| Formula | Space group | Functional | Remark | Enthalpy of mixing ΔH_mix from the Fd3̄m end members NbCo₂ and WCo₂ [meV per atom] |
|---|---|---|---|---|
| NbWCo4 | F-43m | r²SCAN+rVV10 | doubtful: it includes the strain energy of another functional's geometry | -40.39 |